| Compound | Space group | System | Method | Remark | Result |
|---|---|---|---|---|---|
| a C dangling bond (backed by three Si) with added F near the interface of Al2O3 on 4H-SiC(0001) | - | 1.1 Å into the 4H-SiC from interface 2, the C face, (000-1), of 4H-SiC against Al2O3 | r2SCAN meta-GGA | one site in one model; shallow levels aren't counted; a lower structure may be missing; the passivant also bonds to other atoms | q (stable for all E_F in the 4H-SiC gap) 0.00 e |
| H2S on a free-standing MoS2 monolayer | - | adsorbed as the whole molecule, 0.72 per square nanometre | r2SCAN+rVV10 | - | adsorbate net charge from Bader analysis 0.02 e; vacuum energy level shift on adsorption 0.05 eV |
| Be on W's site in amorphous WN | - | mean over sites | r2SCAN meta-GGA | not checked against measurements; a learned potential made the glass | E_f of the substitutional defect relative to bulk Be and bulk W -0.54 eV |
| neutral Ne atom interacting with a neutral Si atom in vacuum | - | lowest potential curve found, separated-atom asymptote set to zero | scalar-relativistic ωB97M-V | not checked against measurements | interaction energy at a separation of 0.8 Å 86.31 eV; interaction energy at a separation of 0.9 Å 50.66 eV; interaction energy at a separation of 1 Å 30.39 eV; interaction energy at a separation of 1.1 Å 18.70 eV; interaction energy at a separation of 1.2 Å 11.83 eV; interaction energy at a separation of 1.3 Å 7.700 eV |
| Hf-doped rutile TiO2 (1 Hf replacing Ti in 8 formula units) | - | (101)-oriented film, in-plane lattice fixed to that of MoO2, space group P1, axes as in undistorted rutile | DFT-LDA | not checked against measurements; for one orientation of the dopants; the cell is polar, so this may be a frozen ferroelectric's response; undoped rutile TiO2 comes out much too soft; includes local shifts around the defects | ionic polarization calculated from formal charges 4.6 μC cm⁻² |
| ferroelectric LiNbO3 | R3c | Li-site Ti | DD-RSH-CAM | - | closest titanium–oxygen distance, charge state +3 1.90 Å; displacement of Ti from the lattice site in charge state +3 0.10 Å; closest titanium–oxygen distance, charge state +2 2.03 Å; displacement of Ti from the lattice site in charge state +2 0.13 Å; closest titanium–oxygen distance, charge state +1 1.98 Å; displacement of Ti from the lattice site in charge state +1 0.18 Å |
| gas-phase dissociative ionization e⁻ + SiMe(OH)3 → Si(OH)3⁺ + CH3 + 2 e⁻ | - | - | B2GP-PLYP-D3(BJ)//ωB97X-D3(BJ) | not checked against measurements | thermodynamic threshold energy at 0 K 10.73 eV |
| polar orthorhombic (Pca21) Hf0.5Zr0.5O2 with Si on 6.25% of the cation sites | - | (111) film at -2% biaxial strain, one quasi-random Hf15Zr15Si2O64 cell | DFT (PBEsol) | not checked against measurements | unit-cell parameter a 5.252 Å; cell length b 4.969 Å; c-axis length 5.004 Å |
| gas-phase oxidative addition Ru(cod)(CO)2 + H2 → RuH2(cod)(CO)2 | - | cod: 1,5-cyclooctadiene | PBE0-D3(BJ)//ωB97X-D3(BJ) | the same calculation in ωB97M-V missed its lab check on activation energies | singlet TS enthalpy at 298 K with respect to the isolated reactants (step 2 of 2) -58.3 kJ/mol |
| low-density amorphous InGaZnO4 (5.53 g/cm³) | - | In atom (bonded to 6 O; 3.37 Å from the defect) at an O vacancy holding one H (charge -1; as H on metal; the missing O was bonded to 1 In, 1 Ga and 1 Zn; nearest metals Zn at 1.8 Å, In at 2.4 Å, Ga at 2.8 Å, In at 2.9 Å and Zn at 3.0 Å) | r2SCAN meta-GGA | not checked against measurements; a learned potential made the glass; metals trap two of the electrons, and in HSE06 such forms are almost never as stable as charge +1; includes a lasting rearrangement of the glass; without the cell's charged background, about 0.2 eV higher per unit of positive charge; with the core hole its sign may differ | initial-state chemical shift of the In 1s binding energy from its mean in the defect-free film -0.14 eV; initial-state In 1s core-level binding energy shift relative to the same atom in the defect-free structure 0.09 eV |
| freestanding (100) film of cubic-phase CeO2 (fluorite, space group Fm-3m) with a thickness of 2 cation layers | - | adsorbate-free | one-shot HSE06 on r2SCAN+rVV10 orbitals and geometries | not checked against measurements; it may have no barrier to the lower form; only metastable | specific surface energy (mean of both faces) 1.7 J m⁻²; energy relative to the bulk cubic (fluorite, Fm-3m) phase 1537.9 meV per cation |
| MgF2(110) | - | reaction Mg(NMe2)2* → Mg vacancy + Mg(NMe2)2(g) at a top Mg atom (originally bonded to 5 F), 1.58 nm² surface cell | HSE06-D3(BJ)//r2SCAN+rVV10 | not checked against measurements; a state may be metastable | desorption energy (E_des) of the etch product 3.67 eV |
| gaseous W(CO)2(PH3) | - | name: dicarbonyl(phosphine)tungsten | CCSD(T)//ωB97X-D3(BJ) | not checked against measurements | IP_vert 7.39 eV; vertical electron affinity (VEA) 1.44 eV; adiabatic electron affinity EA_ad 1.55 eV; vertical electron detachment energy of the anion 1.56 eV |
| hydroxylated (101) surface of α-cristobalite SiO2 with 4.9 single silanol groups nm⁻² | - | etch step (*O)2(*S)SiF + H2O(g) → (*O)(*S)SiF(OH) + *OH (H2O breaking the Si-O back bond; S in place of one of the site's O neighbours), 1.63 nm² surface cell | r2SCAN+rVV10 | - | silicon-oxygen distance in the transition-state geometry, for the bond that forms 1.86 Å; oxygen-hydrogen distance in the transition-state geometry, for the bond that forms 1.16 Å; interatomic O-H distance in the activated complex (bond cleaved by the reaction) 1.27 Å; interatomic Si-O distance in the activated complex (bond cleaved by the reaction) 1.82 Å; lower bound on the magnitude of the transition-state imaginary frequency 886 cm-1 |
| gaseous RuCpH | - | name: (cyclopentadienyl)hydridoruthenium | B2GP-PLYP-D3(BJ)//ωB97X-D3(BJ) | not checked against measurements; spin-contaminated | vertical electron affinity (VEA) 0.39 eV |
| [ZrF7]3− in water | - | capped octahedral, singlet | ωB97M-V/SMD//B3LYP-D4 with no outer waters | - | minimum Zr–F Wiberg bond order 0.48; max. WBI(Zr–F) 0.52 |
| free-standing (110) film of 10 cation layers cut from zinc blende (F-43m) AlN | - | indices based on a 4.4 × 4.4 × 4.4 Å unit cell, bare surfaces | one-shot HSE06 on r2SCAN+rVV10 orbitals and geometries | this method missed its lab check; the k-mesh can miss a band edge | ionisation potential from the bulk valence band maximum averaged over the two faces 7.00 eV |
| hydroxylated bixbyite In2O3(111), with 3.4 bridging OH per nm² | - | band of the O-H stretch of OH bonded to two In (3 modes per cell), 1.8 nm² cell | rev-vdW-DF2 | not checked against measurements | absolute IR intensity A per cell (E-field perpendicular to the surface) 39 km/mol |
| the gas-phase dissociative ionization e⁻ + CH3CF3 → CF3CH2 + H⁺ + 2 e⁻ | - | parent molecule: 1,1,1-trifluoroethane | ωB97M-V//ωB97X-D3(BJ) | - | thermodynamic threshold energy at 0 K 17.95 eV |
| acac(ads) + HCOOH(ads) → Hacac(ads) + HCOO(ads) on Mo(111) | - | Hacac: acetylacetone (enol), acac: acetylacetonate | rev-vdW-DF2 | - | O-H separation at the saddle point for the dissociating bond 1.16 Å; transition-state O–H distance for the bond being formed 1.30 Å; TS imaginary mode frequency with a frozen slab (absolute value) 803 cm-1; net charge on the adsorbate at the saddle point (Bader partitioning) -2.44 e; ZPE difference between transition state and initial state -0.09 eV |
| CH2NH* → CH2* + NH* step on the Ni/Si-terminated NiSi(010) slab (bulk axes ordered b < a < c) | - | - | r2SCAN+rVV10//rev-vdW-DF2 | the same calculation in rev-vdW-DF2 missed its lab check | E_a from the adsorbed reactant 1.91 eV; TS energy vs. gas-phase reactant -0.96 eV |
| bcc W(110) / one sheet of 2H-TaS2 / bcc W(110) junction | - | bottom first, surface-cell ratio 11:8:11, strained no more than 2%, each crystal rotated 11° then 11° from the previous one measured between close-packed rows, zigzag rows of the sheet | PBEsol with spin–orbit coupling + Landauer transport | the same calculation in r2SCAN missed its lab check on sharp joins of pure metals; an idealized interface | area-normalized resistance 7.87 fΩ m²; mean electron reflectivity 85.9 %; Landauer–Büttiker conductance per unit area 0.1092 ×10¹⁵ S/m² |
| O vacancy near the amorphous HfO2/amorphous InGaZn4O7 interface | - | site in the amorphous InGaZn4O7 film, 4.0 Å off interface 2, bonds to 1 gallium and 2 zinc | HSE06 hybrid DFT | one site in one model; a metastable level; the glass itself may hold the carrier; this method missed its lab check; includes rebonding | vertical defect level above the valence band edge of amorphous InGaZn4O7, charge state +1 to 0 3.16 eV; ionic relaxation energy in charge state 0 after a vertical transition from charge state +1 0.96 eV; vertical defect level above the valence band edge of amorphous InGaZn4O7, charge state 0 to +1 0.62 eV; ionic relaxation energy in charge state +1 after a vertical transition from charge state 0 1.58 eV; mass-weighted structural difference between the equilibrium geometries in charge states +1 and 0 8.3 amu^½ Å |
| GaAs | - | O at an interstitial site, q = -2 | HSE06 hybrid DFT | - | O–Ga interatomic distance (4 closest Ga neighbours) 2.06 Å; k_stretch(O–Ga) for the 4 nearest Ga atoms 2.0 eV/Å²; O–As interatomic distance (6 closest As neighbours) 2.97 Å; k_stretch(O–As) for the 6 nearest As atoms 2.4 eV/Å² |